Simulation summary

r2SCAN shifted to the HSE06 gap run on CsNaLiH3 (space group Cmcm) finished: n(0) = 1.76, ε∞ = 3.10, real refractive index (589 nm) = 1.81, long-wavelength Δn = 0.008, optical birefringence at 589 nm = 0.008, reciprocal dispersive power = 19
r2SCAN shifted to the HSE06 gap run on Rb2EuP2O7 (space group C2/c, monoclinic) finished: n(0) = 1.59, ε∞ = 2.54, real refractive index (589 nm) = 1.61, long-wavelength Δn = 0.024, optical birefringence at 589 nm = 0.025, direct optical absorption onset E_onset at 1 μm⁻¹ = 4.05 eV
r2SCAN shifted to the HSE06 gap + spin-orbit coupling run on NaTlAl2Cl8 (space group R-3, rhombohedral) finished: n(0) = 1.72, ε∞ = 2.97, real refractive index (589 nm) = 1.75, long-wavelength Δn = 0.003, optical birefringence at 589 nm = 0.004, reciprocal dispersive power = 39
r2SCAN shifted to the HSE06 gap run on NaYb(CO3)F2 (space group Pnma, orthorhombic) finished: n(0) = 1.56, ε∞ = 2.43, real refractive index (589 nm) = 1.57, long-wavelength Δn = 0.194, optical birefringence at 589 nm = 0.218, reciprocal dispersive power = 44
r2SCAN shifted to the HSE06 gap run on beta-lanthanum scandium borate (space group R32, rhombohedral) finished: n(0) = 1.79, ε∞ = 3.21, real refractive index (589 nm) = 1.81, long-wavelength Δn = 0.060, optical birefringence at 589 nm = 0.063, reciprocal dispersive power = 55 [expt.: LaSc3(BO3)4 (phase not stated): refractive index = 1.828 (single crystal, at 1000 nm, along x)]
r2SCAN shifted to the HSE06 gap run on Rb2NaRhF6 (space group Fm-3m, cubic) finished: n(0) = 1.53, ε∞ = 2.36, real refractive index (589 nm) = 1.55, reciprocal dispersive power = 67, direct optical absorption onset E_onset at 1 μm⁻¹ = 4.85 eV, computed absorption onset energy minus bandgap = 0.36 eV
r2SCAN+rVV10 shifted to the HSE06 gap run on CsTl2ScCl6 (space group R-3, rhombohedral) finished: n(0) = 1.81, ε∞ = 3.29, real refractive index (589 nm) = 1.86, long-wavelength Δn = 0.003, optical birefringence at 589 nm = 0.003, reciprocal dispersive power = 27
r2SCAN+rVV10 shifted to the HSE06 gap run on CdGaSbS (space group R3m, rhombohedral) finished: n(0) = 2.95, ε∞ = 8.69, real refractive index (589 nm) = 3.35, long-wavelength Δn = 0.186, optical birefringence at 589 nm = 0.199, direct optical absorption onset E_onset at 1 μm⁻¹ = 1.70 eV
r2SCAN shifted to the HSE06 gap run on Ba2PN3 (space group Cmce, orthorhombic) finished: n(0) = 2.28, ε∞ = 5.21, real refractive index (589 nm) = 2.40, long-wavelength Δn = 0.049, optical birefringence at 589 nm = 0.083, direct optical absorption onset E_onset at 1 μm⁻¹ = 2.58 eV
r2SCAN+U shifted to the HSE06 gap run on VP2O6 (space group C2/c) finished: n(0) = 1.68, ε∞ = 2.82, real refractive index (589 nm) = 1.69, long-wavelength Δn = 0.033, optical birefringence at 589 nm = 0.035, reciprocal dispersive power = 59
r2SCAN+rVV10 shifted to the HSE06 gap run on BaZnMnTe3 (space group Cmcm, orthorhombic) finished: n(0) = 2.80, ε∞ = 7.84, real refractive index (589 nm) = 3.13, long-wavelength Δn = 0.110, optical birefringence at 589 nm = 0.185, direct optical absorption onset E_onset at 1 μm⁻¹ = 2.33 eV
r2SCAN+rVV10 shifted to the HSE06 gap run on KIF (space group I4/mmm, tetragonal) finished: n(0) = 1.88, ε∞ = 3.52, real refractive index (589 nm) = 1.96, long-wavelength Δn = 0.614, optical birefringence at 589 nm = 0.731, direct optical absorption onset E_onset at 1 μm⁻¹ = 2.60 eV
r2SCAN+rVV10 shifted to the HSE06 gap run on C2H2Cs2N10 (space group P212121, orthorhombic) finished: n(0) = 1.71, ε∞ = 2.92, real refractive index (589 nm) = 1.73, long-wavelength Δn = 0.086, optical birefringence at 589 nm = 0.093, reciprocal dispersive power = 43
r2SCAN shifted to the HSE06 gap run on BiRuTe (space group P21/c, monoclinic) finished: n(0) = 4.71, ε∞ = 22.2, real refractive index (589 nm) = 5.11, long-wavelength Δn = 0.330, optical birefringence at 589 nm = 1.363, direct optical absorption onset E_onset at 1 μm⁻¹ = 1.06 eV
r2SCAN shifted to the HSE06 gap run on Fr2RbScF6 (space group Fm-3m, cubic) finished: n(0) = 1.53, ε∞ = 2.34, real refractive index (589 nm) = 1.54, reciprocal dispersive power = 81, direct optical absorption onset E_onset at 1 μm⁻¹ = 8.52 eV, computed absorption onset energy minus bandgap = 0.15 eV
r2SCAN+rVV10 shifted to the HSE06 gap run on SmDyNBrCl2 (space group C2/m) finished: n(0) = 2.05, ε∞ = 4.19, real refractive index (589 nm) = 2.11, long-wavelength Δn = 0.069, optical birefringence at 589 nm = 0.081, reciprocal dispersive power = 25
r2SCAN shifted to the HSE06 gap + spin-orbit coupling run on RaPb2Br6 (space group P-31m, trigonal) finished: n(0) = 2.01, ε∞ = 4.04, real refractive index (589 nm) = 2.11, long-wavelength Δn = 0.017, optical birefringence at 589 nm = 0.022, reciprocal dispersive power = 13
r2SCAN shifted to the HSE06 gap run on ZnInON (space group Pmc21, orthorhombic) finished: n(0) = 2.38, ε∞ = 5.68, real refractive index (589 nm) = 2.44, long-wavelength Δn = 0.075, optical birefringence at 589 nm = 0.019, direct optical absorption onset E_onset at 1 μm⁻¹ = 1.36 eV
r2SCAN shifted to the HSE06 gap + spin-orbit coupling run on GeAtBr (space group P3m1, trigonal) finished: n(0) = 2.90, ε∞ = 8.42, real refractive index (589 nm) = 3.54, long-wavelength Δn = 0.278, optical birefringence at 589 nm = 0.663, direct optical absorption onset E_onset at 1 μm⁻¹ = 2.01 eV
r2SCAN shifted to the HSE06 gap run on Li2V2SeS3 (space group P3m1) finished: n(0) = 3.29, ε∞ = 10.8, real refractive index (589 nm) = 3.55, long-wavelength Δn = 0.837, optical birefringence at 589 nm = 1.472, direct optical absorption onset E_onset at 1 μm⁻¹ = 1.53 eV
r2SCAN shifted to the HSE06 gap run on RbTlF2 (space group Pmc21, orthorhombic) finished: n(0) = 1.75, ε∞ = 3.06, real refractive index (589 nm) = 1.80, long-wavelength Δn = 0.027, optical birefringence at 589 nm = 0.040, reciprocal dispersive power = 22
r2SCAN+U shifted to the HSE06 gap run on SrMn3(AsO4)3 (space group Imma, orthorhombic) finished: n(0) = 1.92, ε∞ = 3.67, real refractive index (589 nm) = 2.34, long-wavelength Δn = 0.146, optical birefringence at 589 nm = 1.119, direct optical absorption onset E_onset at 1 μm⁻¹ = 1.70 eV
r2SCAN+rVV10 shifted to the HSE06 gap run on K2NaPuCl6 (space group P21/c, monoclinic) finished: n(0) = 1.61, ε∞ = 2.58, real refractive index (589 nm) = 1.62, long-wavelength Δn = 0.003, optical birefringence at 589 nm = 0.004, reciprocal dispersive power = 56
r2SCAN shifted to the HSE06 gap run on ordered Rb0.5K0.5ReO4 (space group C2/m, monoclinic) finished: n(0) = 1.78, ε∞ = 3.17, real refractive index (589 nm) = 1.81, long-wavelength Δn = 0.021, optical birefringence at 589 nm = 0.023, reciprocal dispersive power = 33